[r2SCAN+rVV10 shifted to the HSE06 gap] Tl2SnIBrCl2 (space group I4mm): calculated onset energy in excess of the band gap Eg = 0.00 eV, optical absorption edge at 10 μm⁻¹ (direct transitions only) = 2.80 eV, α_direct at λ = 589 nm = 7.6 per μm, η_max of an ideal 0.5 μm thick solar cell (direct transitions only) = 26.3 %